Calculated properties

Crystal & Symmetry & Case & Theory & Remark & Result \\
\hline
LaLu5Sc2O12 & Cm & - & mBJ & doubtful & harmonic mean of the directional hole effective masses 2.748 m0 \\
HfS2 & Pca2_1, #29 & - & DFT (PBEsol) & - & harmonic mean of the directional hole effective masses 0.343 m0; frequency of the highest optical mode at Γ in the computed cell 380.5 cm-1 \\
CdZnCl4 & C2/m & - & r2SCAN+D3(BJ) & doubtful & harmonic mean of the directional hole effective masses 1.516 m0 \\
W2SSe3 & C2/m, #12 & - & optB88-vdW & - & harmonic mean of the directional hole effective masses 0.889 m0 \\
Sn2GeS2Se4 & Cm, #8 & sheet, 1-layer & DFT-LDA & - & harmonic mean of the directional hole effective masses 0.367 m0 \\
Sn2GeSe6 & C2/m, #12 & sheet, 1-layer & r2SCAN+D3(BJ) & - & harmonic mean of the directional hole effective masses 0.379 m0 \\
MgZnGeS4 & Imma, #74 & - & mBJ & - & harmonic mean of the directional hole effective masses 1.425 m0 \\
Sb4Se3Te3 & P2/m, #10 & sheet, 1-layer & r2SCAN+rVV10 & doubtful & harmonic mean of the directional hole effective masses 0.199 m0 \\
MgSn2GeO4 & Pm, #6 & sheet, 2 ML & rVV10 & - & harmonic mean of the directional hole effective masses 1.558 m0 \\
BiSb5Se3Te6 & Cm, #8 & - & DFT (r2SCAN) & doubtful: the gap is so narrow that the bands may be inverted & harmonic mean of the directional hole effective masses 0.106 m0 \\
SnSi2Ge3 & Imm2, #44 & - & DFT (PBEsol) & doubtful: the gap is so narrow that the bands may be inverted & harmonic mean of the directional hole effective masses 0.081 m0 \\
PbCdI4 & P2/m & - & LDA (VWN) & doubtful & harmonic mean of the directional hole effective masses 1.062 m0 \\
KAgSiO3 & C2/c, #15 & - & DFT (PBE) & - & harmonic mean of the directional hole effective masses 1.159 m0 \\
SnSSe & Cm, #8 & - & vdW-DF & - & harmonic mean of the directional hole effective masses 0.744 m0 \\
Sc2TaNbO8 & P2, #3 & - & DFT (r2SCAN) & doubtful & harmonic mean of the directional hole effective masses 2.626 m0 \\
Sr4Te3S & Pm-3m, #221 & - & DFT (PBEsol) & - & harmonic mean of the directional hole effective masses 0.347 m0; Voigt–Reuss–Hill shear modulus 23.90 GPa; polycrystalline Young's modulus (Hill) 59.40 GPa; frequency of the highest optical mode at Γ in the computed cell 148.0 cm-1; mixing energy relative to SrTe and SrS in the Fm-3m structure 69.06 meV per atom; isotropic Poisson ratio (VRH) 0.242 \\
In3AlO6 & R3, #146 & - & vdW-DF-cx & doubtful & harmonic mean of the directional hole effective masses 1.657 m0 \\
KLaTi2O6 & I-42m, #121 & - & DFT-LDA & doubtful & harmonic mean of the directional hole effective masses 1.200 m0 \\
SiS2 & P4_2/nmc, #137 & sheet, 2 ML & RPBE+D3 & doubtful & harmonic mean of the directional hole effective masses 0.649 m0 \\
Sc2InGaO6 & R3, #146 & - & DFT-LDA & - & harmonic mean of the directional hole effective masses 1.962 m0 \\
Ta3NbO10 & Pm, #6 & - & DFT (PBEsol) & doubtful & harmonic mean of the directional hole effective masses 5.186 m0 \\
α-GeSe & Pnma, #62 & sheet, 2 ML & rev-vdW-DF2 & doubtful & harmonic mean of the directional hole effective masses 0.217 m0 \\
Bi2Sb2TeS5 & Cm, #8 & - & PBE+D3 & - & harmonic mean of the directional hole effective masses 0.402 m0 \\
Mo3Se2S4 & P1, #1 & - & PBE+D3(BJ) & - & harmonic mean of the directional hole effective masses 0.776 m0; mixing energy relative to MoSe2 and MoS2 in the R3m structure -0.586 meV per atom \\
Sr2ZrSnO6 & I4/m, #87 & - & DFT (PBEsol) & doubtful & harmonic mean of the directional hole effective masses 2.369 m0 \\
ThSe2S & Pm, #6 & - & r2SCAN+D3(BJ) & - & harmonic mean of the directional hole effective masses 1.239 m0; Voigt–Reuss–Hill shear modulus 15.16 GPa; polycrystalline Young's modulus (Hill) 39.09 GPa; mixing energy relative to ThSe3 and ThS3 in the P21/m structure 3.421 meV per atom; isotropic Poisson ratio (VRH) 0.289 \\
Zn4SnSiO8 & F-43m, #216 & - & PBEsol+D3(BJ) & doubtful & harmonic mean of the directional hole effective masses 2.337 m0 \\
Li2TaNbO6 & R3 & - & DFT-LDA & - & harmonic mean of the directional hole effective masses 1.911 m0 \\
Ba2MoWO8 & I-4 & - & DFT (r2SCAN) & doubtful & harmonic mean of the directional hole effective masses 3.144 m0 \\
γ-GaSe & - & sheet, 3 ML & r2SCAN+D3(BJ) & - & harmonic mean of the directional hole effective masses 4.466 m0 \\
Sc2TiSiO7 & Cm & - & RPBE & doubtful & harmonic mean of the directional hole effective masses 5.629 m0 \\
BaSrTi2O6 & I4mm & - & DFT (PBEsol) & doubtful & harmonic mean of the directional hole effective masses 1.201 m0 \\